PBEsol+D3(BJ) run on Sn3S4Se2, 2D sheet finished: conduction band minimum below the vacuum level = 5.21 eV
M06-2X run on Ca2Sb2O7 (space group Imma), Sn substituting for Sb (site 1 of 2), 1 in 8 finished: calculated maximum bandgap in the neighbourhood of the Fermi energy = 3.561 eV, total magnetization of the cell = 1 μB, largest on-site spin moment = 0.408 μB [observed: undoped Ca2Sb2O7 (Imma): band gap = 3.6 eV (powder)]